DFT results

With r²SCAN+rVV10, we obtain for a ZrTe(11-20) [P-6m2]/CeO2(111) [Fm-3m] stack a shortest interatomic distance across the interface of 2.06 Å and an interfacial dipole of -0.78 eV.
With r²SCAN+rVV10, we obtain for a MgF2(100) [P4_2/mnm]/RuO2(100) [P4_2/mnm] stack (remark: this method missed its lab check) an out-of-plane optical permittivity ε∞,⊥ of the film of 1.96.
With r²SCAN+rVV10 with HSE06 band edges, we obtain for Au(111) [Fm-3m] on BaB2Se6(001) [Cmce] (remark: this method failed a lab check: a barrier's change between two metals on one substrate) a Schottky barrier Φn of 1.20 eV and a Schottky barrier Φp of 1.39 eV.
Calculations on the largely disordered Mg/amorphous ZrO2 interface, interfacial oxygen 2 nm⁻² with r²SCAN with HSE06 band edges (remark: a learned potential made the glass; doubtful) yield a Schottky barrier Φp of 4.42 eV.